r2SCAN+rVV10 run on graphite (carbon) [P63/mmc, #194], initial space group P63/mmc finished: energy relative to the diamond cubic phase = -67.72 meV atom⁻¹
r²SCAN run on Sr2N2Cl [C2/c, #15], (001) plane strained biaxially by -3% finished: D(E) averaged from about 0.2 eV below to about 0.2 eV above EF = 0.422 states/eV per atom, strain-induced change in total energy = 11.41 meV atom⁻¹, average in-plane stress (tensile positive) = -3.345 GPa